Computed values

Compound & Symmetry & Case & Method & Remark & Result \\
\hline
Mg$_2$ZnAl & P4mm & - & GGA-PBEsol & - & density of states within about 0.2 eV of the Fermi energy 0.413 states/eV per atom; Fermi velocity averaged over the Fermi surface 8.556 10⁵ m/s; relative energy vs. the P63/mmc polymorph -23.48 meV/atom \\
ScCu2O4 & I41/a & on the lattice of GdCu2O4 & GGA-PBEsol & - & magnetization M 0.11 Bohr magnetons per atom \\
HfNiGa & P$\bar{6}$2m & +1% uniaxial deformation along [0001] & r²SCAN & - & a-axis lattice constant 6.793 angstrom; cell length c 3.408 angstrom; ρ$_{calc}$ 11.23 g/cm^3; average nearest-neighbor distance ⟨d$_{NN}$⟩ 2.551 angstrom; minimum first-shell distance around Ga 2.454 angstrom; distance from Ga to its farthest first-shell neighbor 2.550 angstrom \\
MgNi$_2$B$_2$ & I4/mmm & - & GGA-PBEsol & - & lowest q = 0 optical phonon frequency ν$_{opt}$ (minus sign if imaginary) 219.7 cm^-1 \\
AgAlO$_2$ & R3m & - & vdW-DF2 & - & formation energy per atom -1.94 eV atom⁻¹ \\
SnSSe & - & nanosheet & GGA-PBEsol & - & average in-plane Young's modulus of the sheet 65.02 N/m \\
LaY$_2$Co$_4$In$_2$ & C2/m & - & SevenNet-l3i5 (machine-learned potential) & - & lowest q = 0 optical phonon frequency ν$_{opt}$ (minus sign if imaginary) 65.32 cm^-1 \\
cubic Nb$_3$Sn & - & biaxially strained by -2% in the (110) plane & GGA-PBEsol & doubtful: the cells may differ in a second way, such as a distortion that only some of them made, so their differences needn't come from the stated change & density of states within about 0.2 eV of the Fermi energy 1.251 states/eV per atom \\